First-principles data

Calculations on Si substituting for Co in C15 TiCo2 in Fd-3m (1 in 16) with DFT (PBEsol) yield a density of states within about 0.4 eV of the Fermi energy of 1.348 states/eV per atom.